First-principles data

Task: estimate the r2SCAN+U result for RaCo2(AsO4)2 [R-3].
Answer: theoretical smallest direct gap 3.30 eV and theoretical band gap including spin-orbit coupling 2.85 eV

Q: What does DFT (r2SCAN) give for TbFe2B2 [I4/mmm] (remark: 4f moments left out)?
A: The slope of ln(magnetic moment) vs. ln(volume) is 0.15 and the K is 135 GPa.

Task: estimate the DFT (r2SCAN) result for Sc4Co2Sn5 [P2/m].
Answer: Sc 3d partial density of states at the Fermi level per eV per Sc atom 0.42, Co 3d partial density of states at the Fermi level per eV per Co atom 0.39, Sn 5s partial density of states at the Fermi level per eV per Sn atom 0.042 and Sn 5p partial density of states at the Fermi level per eV per Sn atom 0.25

Q: What does r2SCAN+U give for SrCa7Mn6Cr2O23 [P1]?
A: The Vzz(Sr) is 10.4 ×10²¹ V/m², the ηQ(Sr) is 0.38, the absolute value of the nuclear quadrupole coupling constant of strontium is 76.9 MHz and the highest-frequency Sr NQR line is 12.7 MHz.